Computed values

Yb(IO3)3 (P21/c) | r2SCAN | VB effective density of states at 300 K: 3.7e+20 cm^-3 | energy offset ΔE to the next same-spin valence band: 0.00 eV
Al$_{2}$CrO$_{5}$ (C2/c) | r2SCAN+U | VB effective density of states at 300 K: 3.2e+20 cm^-3 | energy offset ΔE to the next same-spin valence band: 0.01 eV | energy separation between the spin-up and spin-down valence-band maxima: 0.65 eV
Cs$_{2}$Rb$_{3}$UO$_{6}$ (C2/m) | r2SCAN | VB effective density of states at 300 K: 2.9e+20 cm^-3 | energy offset ΔE to the next same-spin valence band: 0.00 eV | energy separation between the spin-up and spin-down valence-band maxima: 0.13 eV
Na$_{2}$CrTi$_{2}$Se$_{6}$ (P$\bar{1}$) | r2SCAN | VB effective density of states at 300 K: 1.3e+20 cm^-3 | energy offset ΔE to the next same-spin valence band: 0.34 eV | energy separation between the spin-up and spin-down valence-band maxima: 0.37 eV